Simulation summary

Q: What does r2SCAN give for CrFe2Al [F-43m]?
A: The volume is 12.7 Å³ per atom.